Computed values

| compound | case | theory | remark | result |
|---|---|---|---|---|
| amorphous Si$_{3}$N$_{4}$, surface groups: 4.3 NH$_{2}$/nm² + 4.3 NH/nm² | reaction Ru(dmbd)(CO)3 → Ru(dmbd)(CO)2* + CO (Ru(dmbd)(CO)3 = tricarbonyl(2,3-dimethylbutadiene)ruthenium) at a full inhibitor layer of butanal (bound by butanal → C4H8O*; 0.9 per nm²), 10 Pa gas pressure, 1.16 nm² cell | transition-state theory on optB88-vdW//r2SCAN+rVV10 | not checked against measurements; from a constrained structure, not a true saddle; its edge-sharing tetrahedra may be unusually reactive; one patch of a glass that a learned potential made; the constraint may raise the top; the slab has a lower form; the true top may be higher; with estimated vibrations | Arrhenius activation energy for reaction from the adsorbed state (250 °C) 1.85 eV; log10 k$_{fwd}$ (k$_{fwd}$ in s⁻¹, adsorbed reactant) at 250 °C -3.7; lg of the reactive collision probability at the surface at 250 °C -14.2 |
| clean W(110) surface | reaction [C2H3O2]* + AlMe3 → Me* + [C2H3O2]AlMe2* (AlMe3 = trimethylaluminium) at a full inhibitor layer of acetic acid (bound by AcOH → C2H3O2* + ½ H2; 7.4 per nm²), 10 Pa gas pressure, 1.48 nm² cell | transition-state theory on rev-vdW-DF2//r2SCAN+rVV10 | not checked against measurements; from a constrained structure, not a true saddle; the top may be a constrained point on the way into the layer; with estimated vibrations | Arrhenius activation energy for reaction from the adsorbed state (250 °C) 2.85 eV; log10 k$_{fwd}$ (k$_{fwd}$ in s⁻¹, adsorbed reactant) at 250 °C -12.0; lg(k$_{rev}$/s⁻¹), T = 250 °C 6.0; lg(r$_{f}$ / s⁻¹) per site, reverse reaction excluded, T = 250 °C -16.5 |
| clean Ru(0001) surface | reaction Ru(EtCp)2 → C14H17Ru* + H* (by C-H scission; Ru(EtCp)2 = bis(ethylcyclopentadienyl)ruthenium) at a full inhibitor layer of benzenethiol (bound by PhSH → C6H5* + S* + ½ H2; 1.9 per nm²), 10 Pa gas pressure, 1.57 nm² cell | transition-state theory on rev-vdW-DF2//r2SCAN+rVV10 | not checked against measurements; an unconfirmed saddle; the inhibitors move aside, over an unknown barrier; with estimated vibrations | Arrhenius activation energy for reaction from the adsorbed state (250 °C) 3.08 eV; log10 k$_{fwd}$ (k$_{fwd}$ in s⁻¹, adsorbed reactant) at 250 °C -16.9; lg(k$_{rev}$/s⁻¹), T = 250 °C -2.4; lg of the reactive collision probability at the surface at 250 °C -28.8 |
| amorphous MoO3 with 4.1 OH per nm² (a model of molybdenum's native oxide) | reaction C3H9OSi* + H2 → C3H10OSi + H* at a full inhibitor layer of (dimethylamino)trimethylsilane (bound by SiMe3(NMe2) + H* → SiC3H9* + C2H7N; 2.7 per nm²), 1.46 nm² cell, gas at 10 Pa | transition-state theory on rev-vdW-DF2//r2SCAN+rVV10 | r2SCAN+rVV10 missed its lab check on layers' densities and losses; a higher saddle may lie on the way; one patch of a glass that a learned potential made | Arrhenius activation energy for reaction from the adsorbed state (250 °C) 1.21 eV; log10 k$_{fwd}$ (k$_{fwd}$ in s⁻¹, adsorbed reactant) at 250 °C -0.4; lg(k$_{rev}$/s⁻¹), T = 250 °C 8.1; lg of the reactive collision probability at the surface at 250 °C -15.2 |